DFT results

r2SCAN+rVV10 with HSE06 band edges gives the rhombohedral ZnPtF6(01-12)/rhombohedral LaAlO3(10-14) heterointerface a VBO (ZnPtF6 relative to LaAlO3) of -1.07 eV and a CBO (ZnPtF6 relative to LaAlO3) of -2.04 eV.